First-principles data

BaCaHfZrO6 (I-4) / DFT-r2SCAN (remark: doubtful) / harmonic mean of the directional hole effective masses: 1.370 mₑ
ordered W0.5Mo0.5Se2 (P-6m2, #187), under biaxial strain of +0.8% in the (0001) plane / GFN1-xTB (tight binding) / harmonic mean of the directional hole effective masses: 0.640 mₑ / energy relative to the unstrained structure: 1.389 meV per atom / mean in-plane stress σ∥ (positive = tensile): 1.394 GPa
CsTlCl2 (P-3m1, #164) / DFT-PBE / conduction-band effective mass: 0.46 mₑ
HfMoN2 (C2/m, #12) / DFT-PBEsol / DOS within ~0.2 eV of EF: 0.237 states/eV per atom
Mg5Zn2O7 (C2/m) / MACE-MPA-0+D3(BJ) (machine-learned potential) / bulk modulus K: 164 GPa
InAlO3 (P6_3/mmc, #194), under biaxial strain of -1.5% in the (0001) plane / LAK / atomic volume: 10.9 Å^3/atom
tetragonal LaOF / PBE+D3 / calculated minimum direct band gap: 4.761 eV
Ba2TiSnO6 (Fm-3m, #225) / DFT-PBE / a: 8.198 Å / density: 6.477 g/cm³ / mean nearest-neighbour distance: 2.187 Å / minimum first-shell distance around Ti: 1.996 Å / maximum distance from Ti to its first-shell neighbors: 1.996 Å
SnSSe, two-dimensional crystal, strained -1.2% along both in-plane axes / DFT-PBE / calculated minimum direct band gap: 1.418 eV
RuVO4 (P21/c), on the lattice of RuNbO4 / DFT-PBEsol / magnetic moment per atom: 0.15 Bohr magnetons per atom
Ga2AlNAs2 (Imm2) / MACE-MPA-0+D3(BJ) (machine-learned potential) (remark: doubtful: it relaxed to a cell whose proportions differ from the given one's by over 8%) / bulk modulus K: 89 GPa
CdFeTe2 (P-4m2, #115) / DFT-PBE / a: 4.465 Å / c lattice constant: 6.301 Å / density: 5.598 g/cm³ / mean nearest-neighbour distance: 2.677 Å / minimum first-shell distance around Te: 2.616 Å / maximum distance from Te to its first-shell neighbors: 2.860 Å
K4P3 (Cmcm, #63) / DFT-PBE / E_form: -0.40 eV atom⁻¹
MgHg3Sn2Se8 (C2, #5) / GLLB-SC (remark: doubtful) / harmonic mean of the directional hole effective masses: 0.268 mₑ
Mg2CdZnSe4 (P4/mmm, #123), under biaxial strain of -2.25% in the (110) plane / DFT-r2SCAN / energy relative to the unstrained structure: 9.603 meV per atom / mean in-plane stress σ∥ (positive = tensile): -3.378 GPa
BiBr3 (P-31m, #162) / PBE+D3(BJ) (remark: without LO-TO splitting) / highest phonon wavenumber at q = 0 (without LO–TO splitting): 165 cm⁻¹
MnFeCo3Ni3 (P4mm), +2.25% biaxial strain in the (001) plane / SevenNet-l3i5 (machine-learned potential) / energy relative to the unstrained structure: 4.747 meV per atom / mean in-plane stress σ∥ (positive = tensile): 2.767 GPa
geikielite (MgTiO3) / DFT-PBEsol (remark: doubtful) / harmonic mean of the directional hole effective masses: 2.181 mₑ
ScTaO4 (P-4m2, #115) / DFT-PBE / E_form: -3.10 eV atom⁻¹
NbW (Cmmm), at 9 GPa / DFT-PBE / DOS within ~0.2 eV of EF: 0.619 states/eV per atom
Fe3Al (Pm-3m, #221), P = 12 GPa / MEAM (force field) / enthalpy relative to the Fm-3m phase: 51.91 meV per atom
Ba2ZrTiO6 (P4/mmm, #123) / DFT-PBE / conduction-band effective mass: 0.64 mₑ
Ba3Ti2PbO9 (Amm2, #38) / SevenNet-l3i5 (machine-learned potential) / lowest ω_opt(Γ) (< 0 if imaginary): -304.5 cm⁻¹
B12PbSn (P4/mmm, #123), P = 3 GPa / HSE06@PBE / calculated minimum direct band gap: 1.379 eV
InGaPAs (R3m, #160), under biaxial strain of +0.75% in the (0001) plane / MS2 / calculated E_gap: 0.36 eV
Ga2AlN3 (P3m1, #156) / DFT-PBEsol / atomic volume: 11.1 Å^3/atom
Sc2AlAs3 (P-6m2) / SevenNet-l3i5 (machine-learned potential) / E_form: -0.88 eV atom⁻¹
Hf3Zr3AlGe (R-3, #148) / SevenNet-l3i5 (machine-learned potential) / bulk modulus K: 108 GPa
ScBi2AlO6 (R3, #146) / DFT-PBEsol / calculated E_gap: 2.79 eV
RuPd2Ni3Si3 (Amm2, #38), under biaxial strain of +1.5% in the (001) plane / DFT-PBE / DOS within ~0.2 eV of EF: 0.489 states/eV per atom
YSc2In2N5 (R3m, #160), uniaxial [11-20] strain of -0.75% / DFT-PBEsol (remark: doubtful) / conduction-band effective mass: 0.53 mₑ
ordered InAs0.5Sb0.5 (P-4m2, #115) / PET-MAD-S 1.6 (machine-learned potential) / atomic volume: 25.3 Å^3/atom